Computed values

- perovskite SrTiO3 with 4 Ba for Sr in 8 formula units, one quasi-random cell, (111) film clamped to the lattice of SrRuO3, space group Cc: r²SCAN+rVV10 (remark: not checked against measurements; for one orientation of the dopants) effective CN of Ba atoms 11.9, maximum displacement of barium atoms from their ideal sites 0.06 Å, average Ti bond length 1.952 Å, shortest Ti–ligand distance 1.880 Å, effective CN of Ti atoms 5.7, maximum displacement of titanium atoms from their ideal sites 0.13 Å
- Ba/Mo-codoped HfO$_{2}$ in the antipolar Pbca phase, 3.12 cation% Ba and 3.12 cation% Mo, cell and ions relaxed to zero stress, single Hf$_{30}$BaMoO$_{64}$ SQS cell: r²SCAN+rVV10 average effective coordination number of Ba 7.0, average bond length of Ba 2.497 Å, average effective coordination number of Hf 6.7, average bond length of Hf 2.134 Å, average effective coordination number of Mo 6.3, average bond length of Mo 1.973 Å